Task: estimate the r²SCAN+rVV10 result for a Cl atom (bonded to P; one of 3 alike) of intact adsorbed PCl3 on Ir(111) with a quarter monolayer of O adsorbed at fcc hollows in a (2×2) pattern (at a coverage of 0.98/nm²) (remark: at best metastable, as a reacted form is lower).
Answer: internuclear distance of the chlorine-phosphorus bond 2.04 angstrom and height z (z = 0 at the top heavy atom of the adsorbate-free surface) 2.1 angstrom